hexagonal HfB2 (P6/mmm, no. 191), Sc replacing Hf (Sc_Hf); optB86b-vdW on r2SCAN geometries (remark: not checked against measurements; may not be converged with the cell's size); defect formation energy of dissolved Sc, chemical potentials fixed by bulk Sc and bulk Hf: -0.13 eV
hexagonal ZrB2 (P6/mmm, no. 191), Y replacing Zr (Y_Zr); RPBE on r2SCAN geometries (remark: not checked against measurements; may not be converged with the cell's size); defect formation energy of dissolved Y, chemical potentials fixed by bulk Y and bulk Zr: 1.22 eV